Computed values

| compound | space group | system | functional | remark | result |
|---|---|---|---|---|---|
| Sr2Sc2Bi2S(100) slab | I4/mmm | 7.3 Å film | PBEsol | - | calculated bandgap 0.00 eV |
| IrNi3Si4 | R3 | Mn-for-Ni substitution (MnNi), 1 in 12 | r2SCAN | - | cell length a 6.403 angstrom; cell length c 7.885 angstrom; mean dopant-site bond length (CN = 13) 2.589 angstrom; ΔV_atom/V_atom -0.179 % |
| Ca2HfThBr12 | Pmm2 | - | LDA | - | me* 1.10 m0 |
| CuRu4Ni3 | P2/m | - | HSE12 | - | mean density of states in a window of roughly ±0.4 eV centred on EF 0.704 states/eV per atom |
| MnCu3Al4 | P4/mmm | - | SevenNet-l3i5 (machine-learned potential) | - | lowest zone-centre optic mode frequency (negative when imaginary) 62.27 cm^-1 |
| Li2Sn2Se3 | P-1 | Pb substituting for Sn, 1 in 10 | optB88-vdW | doubtful: it includes the strain energy of another functional's geometry | ΔE_sub -0.12 eV |
| NbW3S7Te | P3m1 | - | r²SCAN+D3(BJ)-ATM+SOC | - | mean density of states in a window of roughly ±0.4 eV centred on EF 0.219 states/eV per atom |
| MnPtCuAl(110) slab | F-43m | 6.4 Å film | PBEsol | - | mean density of states in a window of roughly ±0.2 eV centred on EF 0.456 states/eV per atom; spin polarization near the Fermi level -10.59 %; maximum site-projected spin moment 3.916 μ_B |
| Ba3CaIr2O9 | P-3m1 | - | PBEsol | - | mean density of states in a window of roughly ±0.4 eV centred on EF 0.507 states/eV per atom; spin polarization near the Fermi level 3.60 %; maximum site-projected spin moment 0.645 μ_B |
| MnNi5Zn6 | Immm | (001) surface, 5.6 Å film | HSE06 | - | workfunction 4.36 eV |
| copper sulfate | P2_1/m | - | r²SCAN+D4 | not the ground state | magnetic moment 0.17 Bohr magnetons per atom |
| YTi2Ni9 | R-3m | - | SevenNet-l3i5 (machine-learned potential) | - | E_form -0.41 eV/atom |
| V2Pd5 | C2/c | (001) surface, 10.5 Å film | HSE06 | doubtful: it includes the strain energy of another functional's geometry | surface energy per unit area 1.55 J m-2 |
| MgLa2P2 | - | (100) film, about 12 Å thick (on the ordered crystal's own axes), with Y for the outermost La | LDA | - | mean density of states in a window of roughly ±0.2 eV centred on EF 0.522 states/eV per atom |
| LaPt | Cmcm | (100) surface, 3.9 Å film | GAM | doubtful: it includes the strain energy of another functional's geometry | surface energy per unit area 0.79 J m-2 |
| Y2V2O7 | C2/m | (110) surface, 10.7 Å film | PBEsol | - | magnetic moment 0.18 Bohr magnetons per atom |
| Mn3FeAl2B4 | Cm | - | PBEsol | - | E_form -0.49 eV/atom |
| α-strontium disilicide | - | Al-for-Si substitution (AlSi), 1 in 16 | PET-OMat-S+D3(BJ) (machine-learned potential) | - | ΔE_sub 0.24 eV |
| Hf3ZrNi4Ga2Sb2 | C2 | - | HSE06 | - | mixing enthalpy with respect to I-42d Zr2Ni2GaSb and I-42d Hf2Ni2GaSb 0.366 meV/atom |
| Y3Fe2B2N3 | I4/mmm | (100) surface, 5.1 Å film | PBEsol | - | magnetic moment 0.32 Bohr magnetons per atom |
| Ba4Ag2O(010) slab | P2_1/m | 11.7 Å film | PBEsol | - | surface energy per unit area 0.40 J m-2 |
| TiNbMo2N4(11-20) slab | P-6m2 | 4.3 Å film | PBEsol | - | mean density of states in a window of roughly ±0.2 eV centred on EF 0.734 states/eV per atom |
| MnSnNi6 | Fm-3m | - | LDA | - | mean density of states in a window of roughly ±0.4 eV centred on EF 1.109 states/eV per atom; spin polarization near the Fermi level 10.48 %; maximum site-projected spin moment 3.073 μ_B |
| cupric oxide | P4_2/mmc | Au-for-Cu substitution (AuCu), 1 in 16 | r²SCAN+rVV10 | - | mean density of states in a window of roughly ±0.4 eV centred on EF 0.555 states/eV per atom |